DFT results

We ran DFT (LDA) on a neutral v_B center (site 3 of 4) in ordered W0.5Mo0.5B2 (space group R3m, No. 160) (24-atom supercell, elemental reference states) and found that its formation energy E_f is 0.47 eV.

When the (11-20) face of Ga2AlPAs2 (space group P3m1, No. 156) (7.9 Å thick layer) is calculated with HSE06@PBE, the valence band maximum below the vacuum level is 5.62 eV.